Formula, Symmetry, Case, Functional, Result
BaPb, Cmcm, -, DFT (PBEsol), density of states within about 0.2 eV of the Fermi level 0.438 states/eV per atom; mean Fermi velocity 3.835 10⁵ m/s
vacancy-ordered double perovskite Rb₂SnCl₆, Fm-3m, -, DFT (PBEsol), shear modulus (Hill average) 7.03 GPa; Young's modulus (Hill average) 17.88 GPa; elastic constant C11 19.97 GPa; elastic constant C12 9.63 GPa; elastic constant C44 8.64 GPa
Sn2GeC, P3m1, -, DFT (PBEsol), volume 21.7 Å³/atom
MgHg4S5, I-4, +3% uniaxial strain along [110], r2SCAN meta-GGA, lattice constant c 5.766 Å; density 6.427 g/cm³; mean distance to the nearest neighbour 2.512 Å; shortest distance from S to its first shell of neighbours 2.451 Å; longest distance from S to its first shell of neighbours 2.583 Å; mean transverse strain -1.203 %